With r²SCAN, we obtain for hexagonal GaYO₃ in P6₃cm, hexagonal (T/K = 600) a median heat-carrier MFP of 44 nm, a median group velocity vg of the heat carriers of 3.9 km/s and a median lifetime of the phonons responsible for heat conduction of 8.2 ps.

Calculations on MoAlO₃ in P2₁/m, monoclinic (T/K = 600) with r2SCAN+U yield a phonon frequency below which 50% of the heat is carried for a grain size of 100 nm of 115 cm-1 and a phonon frequency below which 90% of the heat is carried for a grain size of 100 nm of 371 cm-1.

With r²SCAN, we obtain for CuGeO₃ (copper metagermanate) in P2₁/c, monoclinic (T/K = 300) a phonon thermal conductivity of 12 W/mK, an isotopically pure κph of 12 W/mK, a lattice thermal conductivity at a crystallite size of 100 nm of 7.6 W/mK, a lattice contribution to the thermal diffusivity of 4.1 mm²/s, a CV/V of 2.98 MJ/(m³ K) and a Cv-weighted anharmonic phonon linewidth as % of frequency of 1.1.

With HSE06 with spin–orbit coupling, we obtain for holes in NiTaB₂ in Pnma, orthorhombic a thermopower at 900 K for a doping level of 1e+18 cm⁻³ of 11 μV/K, a thermopower at 900 K for a doping level of 1e+19 cm⁻³ of 11 μV/K, a thermopower at 900 K for a doping level of 1e+20 cm⁻³ of 11 μV/K and a thermopower at 900 K for a doping level of 1e+21 cm⁻³ of 13 μV/K.